We ran our DFT code (PBE) on Ir Σ5(210) with B and Hf and found that its ideal work of adhesion is 4.78 J/m2, its average segregation energy is -1.37 eV per solute and its embrittling energy is -0.175 eV per solute.

When Sc₂Rh₅B₂Sb (P4/mbm, no. 127) is calculated with DFT-PBEsol, the mean atomic volume is 13.6 Å³/atom.

When BaSc₄Au₄ (P4/nmm, no. 129) is calculated with DFT-r2SCAN, the density is 8.90 g/cm³, the formation energy with respect to competing phases is 44 meV/atom, the cohesive energy (E_coh) is 4.29 eV/atom and the electronic density of states at the Fermi level N(E_F) is 0.81 per eV per atom.

We ran B3LYP-D3(BJ) on HF/TFA (280 °C, 15000 Pa) (remark: the pressure is the additive's, beside 1,000 Pa of HF) and found that its helper's saddle-point energy on nitride is -0.45 eV and its energy of the additive-mediated transition state on the oxide surface is 0.26 eV.

When the Ta₆N₂H(112̄2) surface (P3̄1m, no. 162) is calculated with DFT-r2SCAN, the surface energy is 2.71 J/m2.

When Cs₂BaAu₃Sn₂ (R3̄m, no. 166) (non-spin-polarized) is calculated with DFT-PBE, the density is 6.59 g/cm³, the cohesive energy (E_coh) is 2.76 eV/atom and the electronic density of states at the Fermi level N(E_F) is 0.95 per eV per atom.

When BaPdBiH (P3m1) is calculated with r2SCAN+rVV10, the density is 7.86 g/cm³, the cohesive energy (E_coh) is 3.52 eV/atom and the electronic density of states at the Fermi level N(E_F) is 0.437 per eV per atom.

When MgNi2 (P63/mmc) is calculated with DFT-r2SCAN, the magnetic moment per atom is 0.24 Bohr magnetons per atom.

We ran DFT-r2SCAN on the Ca₆InSbO₂(110) surface (Fm3̄m, no. 225) and found that its surface energy is 0.90 J/m2.

When the (111) surface of ZrP2 (Pnma) is calculated with r2SCAN+rVV10, the surface energy is 1.45 J/m2.

When HfTi₂B₂C₂ (R3m, no. 160) is calculated with DFT-PBEsol, the computed electronic band gap is 0.00 eV.

When the Zr₃Al(110) surface (Pm3̄m, no. 221) is calculated with DFT-PBE, the surface energy is 1.85 J/m2.

We ran DFT-r2SCAN on NaHf4P5 (P63/mmc) and found that its mean atomic volume is 19.2 Å³/atom.

We ran r2SCAN+rVV10 on AgZn₂GaSe₄ (I4̄2m, no. 121) and found that its E_f is -0.66 eV/atom.

When Be₃Te₂Br₂ (I4̄2d, no. 122) is calculated with DFT-HSE06, the computed electronic band gap is 3.68 eV.

When interstitial H in LaCu5 (Cmcm) is calculated with DFT-r2SCAN, the E_b of one added H atom is 0.47 eV, the relaxation volume of one H interstitial is 2.3 Å3 and the ΔM_tot of the cell on adding one H atom is 0.00 Bohr magnetons.

When NiAs-type NiBi (P63/mmc) is calculated with DFT-PBE, the density is 11.18 g/cm³, the formation energy with respect to competing phases is 14 meV/atom, the cohesive energy (E_coh) is 3.66 eV/atom and the electronic density of states at the Fermi level N(E_F) is 0.69 per eV per atom.

When TmPtAs (P6₃/mmc, no. 194) is calculated with DFT-r2SCAN, the density is 12.49 g/cm³, the formation energy with respect to competing phases is 25 meV/atom and the electronic density of states at the Fermi level N(E_F) is 0.21 per eV per atom.

When BaMnCuP₂ (I4̄m2, no. 119) is calculated with r2SCAN+rVV10, the largest local moment is 3.60 Bohr magnetons, the saturation magnetisation μ_0M_s is 0.47 T, the magnitude of the spin polarization at the Fermi level is 99 % and the magnetic energy difference ΔE = E_other − E_FM (lowest-energy other order) is 45.6 meV per magnetic atom.

We ran r2SCAN+rVV10 on the (0001) surface of ZrNF (R-3m) and found that its surface energy is 0.16 J/m2.

When aluminum-doped 4H-SiC with a doping concentration of 10^18 cm⁻³, grown at 1900 °C and anion share 0.8 is calculated with VASP (PBEsol with hybrid band edges), the log₁₀ of the free-hole density n_h in cm⁻³ is 15.88, the acceptor ionisation energy is 0.354 eV, the log₁₀ of the charge carried by compensating defects in e per cm³ is 14.26, the log10 of the solid solubility limit in atoms/cm³ is 19.93 and the supersaturation of the dopant is -1.39 eV.

When tetragonal LiYO₂ (I4₁/amd, no. 141) is calculated with rev-vdW-DF2, the E_f is -3.09 eV/atom.

When YIn(PO₄)₂ (I4̄m2, no. 119) is calculated with DFT-r2SCAN, the magnetic moment per atom is 0.00 Bohr magnetons per atom.

When a (001) slab of scotlandite (lead sulphite) is calculated with r2SCAN+rVV10, the surface energy is 0.43 J/m2.

When Mg₄Rh₇P₆ (Im3̄m, no. 229) is calculated with DFT-r2SCAN, the E_f is -0.84 eV/atom.

We ran DFT-r2SCAN on LaYCu₄ (P6/mmm, no. 191) and found that its density is 6.88 g/cm³, its formation energy with respect to competing phases is 4 meV/atom, its cohesive energy (E_coh) is 4.15 eV/atom and its electronic density of states at the Fermi level N(E_F) is 0.54 per eV per atom.

When ThB₂ (thorium diboride) (P6/mmm, no. 191) is calculated with DFT-PBE, the E_f is -0.46 eV/atom.

We ran DFT-r2SCAN on the CaRh₂P₂(103) surface (I4/mmm, no. 139) and found that its surface energy is 0.83 J/m2.

We ran VASP (PBEsol with hybrid band edges) on a crystal of ZnTe grown at anion share 0.65 and a temperature of 920 °C, with antimony doping of 10^17.4 per cm³ (remark: in holes, at the solubility limit) and found that its log10 of the doping limit per cubic centimeter is 17.37.

We ran DFT-r2SCAN on Mg₂IrH₇ (R3̄m, no. 166) and found that its density is 4.73 g/cm³ and its cohesive energy (E_coh) is 2.87 eV/atom.

We ran our DFT code (PBEsol) on HfO2: monoclinic HfO2 with 3 C and 1 Ti added, and 1 Hf and 1 O removed, in charge state +2, structure 029fd2 and found that its E − E_initial is -1.17 eV.

When GeSi grown at 900 °C with 35% Si and Ga doping of 10^20.18 cm⁻³ is calculated with VASP (PBEsol) (remark: in holes, at the solubility limit), the log10 of the doping limit per cubic centimeter is 20.81.